Computed values

Within MACE-MPA-0 (machine-learned potential), La₂Cu₄GeSbP₂ (space group I2₁2₁2₁, No. 24) is found to have a maximum phonon frequency at Γ (simulation cell) of 292.4 cm-1 and a ΔH_mix relative to La₂Cu₄GeSb₃ (P4̄m2) and La₂Cu₄GeP₃ (P4̄m2) of -8.453 meV atom⁻¹.